r2SCAN meta-GGA gives the (110) surface of PdCrO4 (I41md) (4.5 Å film) a net magnetic moment μ of 0.0 μ_B/atom.
r2SCAN+rVV10+SOC gives a neutral missing copper atom (VCu) (4-fold site) in tetragonal Ba2MgCu3As4 (No. 115) (30-atom supercell, referenced to the pure elements) (remark: doubtful: it includes the strain energy of another functional's geometry) a formation energy of 0.5 eV.
HSE06 hybrid DFT gives rhombohedral HfZrAsP (No. 160) a calculated Eg of 0.0 eV.
HSE06 hybrid DFT gives orthorhombic MoWSi2Ge2 (No. 65) a DOS near EF (about ±0.4 eV) of 0.083 states/eV per atom.
HSE06 hybrid DFT gives the (100) surface plane of orthorhombic Fe2Pd6Cu (No. 69) (7.8 Å thick film) a vacuum work function of 4.7 eV.
MACE-MPA-0 (machine-learned potential) predicts that La2AgCu (Pmc21) has a V/N of 27 A^3/atom.
DFT (PBEsol) gives a neutral missing zinc atom (VZn) (site 1 of 5) in trigonal Mg3Zn5S7Se (No. 156) (simulation box of 48 atoms) (remark: doubtful: the moment doesn't fit the electron count, so bands are partly filled on this k-mesh) a total spin moment per cell of 1.533 μ_B and a largest local spin magnetic moment μ_spin of 0.201 μ_B.
MACE-MPA-0 (machine-learned potential) predicts that the (010) surface plane of monoclinic CuMnBiSe3 (No. 11) (5.9 Å thick film) (remark: not the ground state) has a surface energy of 0.3 J m⁻².
rVV10 gives monoclinic HfTaSe2Te2 (No. 10) a heat of formation of -0.7 eV atom⁻¹.
HSE06+D3(BJ) gives a sheet of AgBrCl (P21/m) (1 layer) (remark: doubtful) a vacuum work function of 7.0 eV.
r2SCAN meta-GGA gives the (100) surface plane of tetragonal PtNi3Al4 (No. 139) (8.2 Å thick film) a surface energy of 1.6 J m⁻².
PET-OMat-S (machine-learned potential) predicts that orthorhombic PbCd3Se2Te2 (No. 38) has a lowest Γ-point phonon frequency excluding acoustic modes (imaginary reported as negative) of 24.40 1/cm.
r2SCAN+rVV10 predicts that tetragonal Fe5Al3B2 (No. 127) has a DOS near EF (about ±0.4 eV) of 0.620 states/eV per atom, a DOS spin polarization near EF of -31.62 % and a largest local spin magnetic moment μ_spin of 1.653 μ_B.
r2SCAN meta-GGA gives Zr substituting for Ti in Ti2NbZn3 (P4/mmm) (1 in 8) a DOS near EF (about ±0.4 eV) of 0.776 states/eV per atom.
HSE06 hybrid DFT gives a neutral missing magnesium atom (VMg) in trigonal Mg3Y3IrAgCu (No. 143) (simulation box of 27 atoms) a DOS near EF (about ±0.4 eV) of 0.621 states/eV per atom.
r2SCAN meta-GGA predicts that gallium incorporated on the molybdenum sublattice (GaMo) in tetragonal SrMoO4 (substituted fraction x = 1/4) has a lattice constant a of 5.424 Å, a cell parameter along the c axis of 12.05 Å, a mean dopant–neighbour distance over the 4 closest atoms of 1.851 Å and a volume change per atom of 0.697 %.
r2SCAN meta-GGA predicts that neutral antisite yttrium on the scandium sublattice (YSc) in rhombohedral YScO2 (No. 166) (simulation box of 28 atoms) has an average outward breathing displacement of the defect's nearest neighbours of 0.132 Å and a maximum change in position of a host atom of 0.132 Å.
WC predicts that InAl3As3Sb (R3m) has a direction-averaged hole mass mh (harmonic mean) of 0.177 mₑ.
DFT (PBEsol) predicts that cubic NiAl12 (No. 204) has a DOS near EF (about ±0.4 eV) of 0.413 states/eV per atom.
r2SCAN meta-GGA gives the (100) surface plane of orthorhombic SrSeO3 (No. 62) (12.5 Å thick film) an ionisation energy of 5.8 eV.
HSE06 hybrid DFT predicts that the (11-20) surface plane of trigonal Ga2Al2NP3 (No. 156) (9.2 Å thick film) has a calculated Eg^dir of 2.382 eV.
r2SCAN meta-GGA gives boron incorporated on the carbon sublattice (BC) in hexagonal Y2CN2O2 (No. 194) (substituted fraction x = 1/6) a total spin moment per cell of 1 μ_B and a largest local spin magnetic moment μ_spin of 0.205 μ_B.
r2SCAN-L gives orthorhombic YAl (No. 63) a DOS near EF (about ±0.2 eV) of 1.121 states/eV per atom and a ⟨vF⟩ of 2.770 10⁵ m/s.
vdW-DF2 predicts that the (010) surface plane of orthorhombic Pt5AgZn6 (No. 65) (12.0 Å thick film) has a calculated Eg of 0.0 eV.
HSE06 hybrid DFT gives the (001) surface plane of orthorhombic Pb2O3 (No. 62) (5.9 Å thick film) a calculated Eg of 2.4 eV.
r2SCAN meta-GGA gives Ga substituting for Fe in SrFe2OS2 (Pmmn) (12.5% Ga) (remark: not the ground state) a lattice constant a of 3.814 Å, a lattice parameter b of 9.389 Å, a cell parameter along the c axis of 6.381 Å, a ⟨dNN⟩ at the dopant site of 1.822 Å and a volume change per atom of 0.626 %.
HSE06 hybrid DFT predicts that the (10-10) surface plane of hexagonal La6GaSn2 (No. 189) (7.1 Å thick film) (remark: doubtful: it includes the strain energy of another functional's geometry) has a surface energy of 0.9 J m⁻².
DFT (PBEsol) predicts that a neutral missing zinc atom (VZn) in cubic ZnGaBi (No. 216) (24-atom supercell, referenced to the pure elements) (remark: doubtful) has a formation energy of -0.1 eV.
HSE06 hybrid DFT predicts that Nb substituting for Ge in A15 Mo3Ge (Pm-3n) (1 in 8) has a substitution energy of 1.4 eV.
r2SCAN+rVV10 gives molybdenum incorporated on the tantalum sublattice (MoTa) in tetragonal CaTaNO2 (No. 140) (substituted fraction x = 1/8) a total spin moment per cell of 1 μ_B and a largest local spin magnetic moment μ_spin of 0.624 μ_B.
AM05 gives bismuth incorporated on the arsenic sublattice (BiAs) (site 1 of 3) in orthorhombic La2RhCo3As4 (No. 21) (substituted fraction x = 1/12) (remark: doubtful: it includes the strain energy of another functional's geometry) a substitution energy of 2.2 eV.
HSE06 hybrid DFT gives a neutral Nb vacancy in Mg4ZrNb3N8 (R-3m) (32-atom cell) a DOS near EF (about ±0.4 eV) of 0.095 states/eV per atom.